First-principles data

Al<sub>3</sub>Zn<sub>5</sub>Y<sub>2</sub> in #72 | r2SCAN | ε<sub>2</sub>^inter(0.5 eV): 34 | ε<sub>2</sub>^inter(0.75 eV): 20 | ε<sub>2</sub>^inter(1 eV): 21 | ε<sub>2</sub>^inter(1.25 eV): 18 | ε<sub>2</sub>^inter(1.5 eV): 21 | ε<sub>2</sub>^inter(2 eV): 19
C<sub>8</sub>H<sub>17</sub>N<sub>3</sub>O<sub>4</sub> in #4 | r²SCAN+rVV10 | average QTAIM charge of C: 0.63 e | average QTAIM charge of H: 0.17 e | average QTAIM charge of O: -1.23 e | average QTAIM charge of N: -0.99 e